Computed values

DFT-PBE predicts that tetragonal O₆Pb₂TaTi (space group P4/mmm) has a density of states within about 0.2 eV of the Fermi energy of 0.294 states/eV per atom and a spin polarization near EF of 7.77 %.
DFT-r2SCAN predicts that TaS4 (space group P4/mcc) has a density of states within about 0.2 eV of the Fermi energy of 0.198 states/eV per atom, a shear modulus (VRH average) of 58.30 GPa, a Hill Young's modulus EH of 140.4 GPa, a C11 of 182.4 GPa, a C12 of 41.92 GPa and a C13 of 18.82 GPa.
vdW-DF2 predicts that cubic CdMg₂ (space group Fm-3m) has a density of states within about 0.2 eV of the Fermi energy of 0.517 states/eV per atom and an average Fermi velocity of 9.061 10⁵ m/s.
DFT-PBEsol predicts that cubic AlNi₃ (space group Fm-3m) (remark: doubtful) has a density of states within about 0.2 eV of the Fermi energy of 0.749 states/eV per atom.
DFT-PBE predicts that trigonal Al₂AsGaN₂ (space group P3m1) has a density of states within about 0.2 eV of the Fermi energy of 0.193 states/eV per atom.
DFT (LDA) predicts that Sr2HfNbO6 (space group P4/mmm) has a density of states within about 0.2 eV of the Fermi energy of 0.237 states/eV per atom.
revPBE gives orthorhombic ordered Zr₀.₅Ti₀.₅Si (space group Pmn2₁) (-1.5% (001) biaxial strain) a density of states within about 0.2 eV of the Fermi energy of 0.305 states/eV per atom.
DFT-PBEsol predicts that orthorhombic TaTi (space group Cmmm) (+3% (001) biaxial strain, out-of-plane dimension fixed) has a density of states within about 0.2 eV of the Fermi energy of 1.856 states/eV per atom, an average Fermi velocity of 3.403 10⁵ m/s, an E_strain of 31.52 meV atom⁻¹ and a mean biaxial stress (tension positive) of 9.509 GPa.
PW91 gives monoclinic AgCuNi₄Sn₂ (space group Pm) a density of states within about 0.2 eV of the Fermi energy of 0.596 states/eV per atom.
DFT-PBEsol gives hexagonal SrZn₅ (space group P6/mmm) (same cell size and shape as CaZn₅) a density of states within about 0.2 eV of the Fermi energy of 0.348 states/eV per atom.
rev-vdW-DF2 gives monoclinic ordered SnS₀.₅Se₀.₂₅Te₀.₂₅ (space group Pm) (same cell size and shape as Ge₄S₂SeTe) (remark: doubtful) a density of states within about 0.2 eV of the Fermi energy of 0.064 states/eV per atom.
DFT-PBEsol gives TiTaO4 (space group Cmmm) (-1% biaxial strain in the (100) plane) a density of states within about 0.2 eV of the Fermi energy of 0.579 states/eV per atom, a spin polarization near EF of 14.83 %, a maximum local spin moment of 0.176 μB, an E_strain of 4.116 meV atom⁻¹ and a mean biaxial stress (tension positive) of -5.504 GPa.
AM05 gives monoclinic CoPt₃Si₄ (space group Pm) (+0.5% (001) biaxial strain) a density of states within about 0.2 eV of the Fermi energy of 0.276 states/eV per atom.
DFT-r2SCAN gives orthorhombic IrMo₅NbPt (space group Pmm2) a density of states within about 0.2 eV of the Fermi energy of 1.125 states/eV per atom.
LAK gives SnZr2CGe2 (space group I-4m2) (-4.5% biaxial strain in the (001) plane) a density of states within about 0.2 eV of the Fermi energy of 0.456 states/eV per atom, an E_strain of 25.10 meV atom⁻¹ and a mean biaxial stress (tension positive) of -3.113 GPa.
SCAN gives orthorhombic NbRh (space group Pmma) a density of states within about 0.2 eV of the Fermi energy of 0.898 states/eV per atom and an average Fermi velocity of 4.234 10⁵ m/s.